First-principles data

Task: estimate the r²SCAN result for trigonal Au₃Hg (P3̄m1, #164).
Answer: volume 18.6 Å³/atom

Task: estimate the r²SCAN result for CsB2AsO6 (Pna21).
Answer: computed least direct gap 5.35 eV

Task: estimate the r²SCAN result for tetragonal Y₂O(TeO₃)₂ (P4₂/ncm, #138).
Answer: volume 14.2 Å³/atom

Q: What does HSE06+D3 give for orthorhombic ordered KTe₀.₅Se₀.₅ (Pnma, #62)?
A: The computed band gap is 2.23 eV.

Task: estimate the r2SCAN+rVV10 result for the (100) face of monoclinic ScSbTe₃ (C2/c, #15).
Answer: surface energy 0.35 J/m2

Task: estimate the r2SCAN with the gap of G₀W₀@r2SCAN, with independent particles result for CsGaSe2 (C2/c) (gap: G0W0, wavelength: 193, period: 100, width: 30, height: 150).
Answer: film's refractive index n at 193 nm 2.82 and film's extinction coefficient k at 193 nm 1.16

Q: What does r2SCAN+rVV10 give for HfTiO4 (P21212)?
A: The net magnetic moment is 0.00 μB/atom.

Task: estimate the r²SCAN result for monoclinic SiTe₂ (P2₁/c, #14).
Answer: formation energy -0.10 eV/atom

Task: estimate the r²SCAN result for Na2Mg2Al(PO4)3 (C2).
Answer: volume 14.3 Å³/atom

Q: What does r2SCAN+rVV10 give for the (1-11) surface of LiAlGe6 (P-1) (remark: may be polar)?
A: The surface energy is 1.15 J/m2.

Task: estimate the r²SCAN result for orthorhombic YZn₁₀Al₂ (Fmmm, #69).
Answer: net magnetic moment 0.00 μB/atom

Task: estimate the r2SCAN with the coupling to phonons result for cubic Ca₃MgO (Pm3̄m, #221).
Answer: Sommerfeld coefficient γ in r2SCAN, with any correction for spin-orbit coupling 7.22 mJ/(mol K²)